Computed values

| compound | symmetry | system | theory | remark | result |
|---|---|---|---|---|---|
| Hg3ZnSe2Te2 | R3m | neutral zinc vacancy, 32-atom cell, chemical potentials of the pure elements | HSE06 | doubtful: it includes the strain energy of another functional's geometry | formation energy E_f 2.51 eV |
| Ba8La | I4/mmm | (1 0 0) face, film thickness 12.6 Å | r2SCAN+SOC | - | DOS near EF (about ±0.2 eV) 2.021 states/eV per atom |
| Sn3Ge8Si3 | Cm | substitutional aluminum on the germanium site (site 5 of 8), 1/16 substitution | HSE06 | - | substitution energy E_sub 0.20 eV |
| Cu2SiGeO6 | Pmm2 | - | LAK | doubtful: it includes the strain energy of another functional's geometry | formation energy -1.77 eV atom⁻¹ |
| InSbSeTe2 | R-3m | sheet, 2 layers | rev-vdW-DF2 | - | ionization energy 4.95 eV |
| TaW2MoAs6 | Cm | - | HSE06 | - | DOS near EF (about ±0.4 eV) 0.318 states/eV per atom |
| CaZn4Si3 | P4/mmm | neutral calcium vacancy, 32 atoms per supercell | HSE03 | - | DOS near EF (about ±0.4 eV) 0.192 states/eV per atom |
| CoCu5Al4 | C2/m | neutral copper vacancy (next to 6 Al and 4 Cu), 30-atom cell, chemical potentials of the pure elements | WC | doubtful: it includes the strain energy of another functional's geometry | formation energy E_f 1.14 eV |
| BaW2O6 | C2/m | substitutional vanadium on the tungsten site, 1/8 substitution | r²SCAN | - | total spin magnetic moment of the cell 1.005 Bohr magnetons; largest on-site spin moment 0.907 Bohr magnetons |
| Zr6PdSe2 | - | (10-10) surface slab, slab thickness of about 13 Å, indexed in the ordered cell, Zr atoms nearest the surface replaced with Sn | HISS | doubtful: this k-mesh is coarse for a metal | work function Φ 4.44 eV |
| monoclinic indium orthovanadate | C2/m | substitutional antimony on the indium site (site 1 of 2), 1/4 substitution | HSE06 | - | substitution energy E_sub 1.60 eV |
| ordered Ba0.8Sr0.2Zn | P4/mmm | - | PBEsol | - | formation energy -0.13 eV atom⁻¹ |
| Cr4Fe8Al3Ga | P-43m | - | MACE-MPA-0 (machine-learned potential) | - | average volume per atom 12.4 Å³/atom |
| C40 TiSi2 | P6222 | - | PBEsol+DMFT | - | max. long-lived d moment (PM state) 0.073 Bohr magnetons; largest instantaneous d-shell moment m_inst 1.637 Bohr magnetons |
| ZrPdIn5 | P4/mmm | neutral zirconium on the palladium site, 28 atoms per supercell | r²SCAN | - | average outward breathing displacement of the defect's nearest neighbours 0.073 Å; largest displacement of a host atom 0.100 Å |
| NbPtCu3Ni | R3m | - | SevenNet-0 (machine-learned potential) | - | B0 184 GPa |
| MoNCl3 (molybdenum(VI) nitride trichloride) | P-1 | neutral nitrogen vacancy (site 2 of 2), 40-atom cell, chemical potentials of the pure elements | rVV10 | - | formation energy E_f 0.96 eV |
| Cu8Sn | I4/mmm | (0 0 1) face, film thickness 5.6 Å | r2SCAN+D3(BJ) | - | DOS near EF (about ±0.2 eV) 0.389 states/eV per atom |
| NiAuIn4 | P4/mmm | (101) surface, 7.3 Å film | r²SCAN | - | DOS near EF (about ±0.2 eV) 0.493 states/eV per atom |
| Y3Pd2Al | P4/mmm | (110) surface, 7.3 Å film | MS-B86bl | - | work function Φ 3.23 eV |
| Pd6AuAg | P4/mmm | neutral palladium vacancy (next to 4 Ag and 8 Pd), 32-atom cell, chemical potentials of the pure elements | r2SCAN+SOC | doubtful: it includes the strain energy of another functional's geometry | formation energy E_f 1.22 eV |
| Sc3AsTe3 | P2_1/m | (0 1 0) face, film thickness 9.9 Å | r2SCAN+SOC | - | ionization energy 5.26 eV |
| Ba6TiO8 | Fm-3m | - | PBEsol | doubtful: two programs disagree under PBEsol | formation energy -2.76 eV atom⁻¹ |
| V2WCr3 | Cmmm | (1 0 0) face, film thickness 8.3 Å | HSE06 | - | work function Φ 4.87 eV |
| Ga2AlP2As | Fmmm | - | r²SCAN | - | lattice parameter along the a axis 5.163 Å; lattice parameter b 5.176 Å; c 15.48 Å; volumetric mass density 4.871 g/cc; average distance from each atom to its closest neighbor 2.539 Å; average bond length from As to its 6 closest atoms 2.615 Å |
| Mn5Si | P4/mmm | - | MACE-MPA-0 (machine-learned potential) | - | B0 169 GPa |
| YZr5Zn6 | Immm | neutral zirconium vacancy (site 1 of 3), 24 atoms per supercell | r²SCAN | - | DOS near EF (about ±0.4 eV) 0.755 states/eV per atom |
| RbScTe2 | R3m | substitutional selenium on the tellurium site (site 2 of 2), 1/14 substitution | vdW-DF-cx | doubtful: it includes the strain energy of another functional's geometry | substitution energy E_sub -0.62 eV |
| Ta2O5 (tantalum(V) oxide) | Pmmn | substitutional aluminum on the tantalum site, doped with 12.5% aluminum | r²SCAN | doubtful: the moment doesn't fit the electron count, so bands are partly filled on this k-mesh | total spin magnetic moment of the cell 1.75 Bohr magnetons; largest on-site spin moment 0.992 Bohr magnetons |
| Cs2NaVO4 | P2_1/m | (0 1 0) face, film thickness 12.3 Å | r²SCAN | - | average distance from each atom to its closest neighbor 2.099 Å; height difference between the highest and lowest nuclei in the film 11.25 Å; shortest nearest-neighbor distance 1.689 Å |
| merenskyite (palladium ditelluride) | - | substitutional calcium on the palladium site, 1/9 substitution | r2SCAN+SOC | doubtful: it includes the strain energy of another functional's geometry | substitution energy E_sub -0.45 eV |
| AuSnBi | F-43m | neutral bismuth on the gold site, 24 atoms per supercell | PBEsol | - | DOS near EF (about ±0.4 eV) 0.365 states/eV per atom |